PtGeSi (space group Imm2); vdW-DF-cx; lowest ω_opt(Γ) (< 0 if imaginary): -43.40 cm-1